- strontium- and tin-codoped wurtzite AlN, with 12.5% and 12.5% of cation sites occupied, respectively, stress-free, Al36Sr6Sn6N48 SQS supercell, one configuration: r2SCAN+rVV10 longitudinal bulk acoustic wave velocity along the c axis, open circuit 8.54 km s⁻¹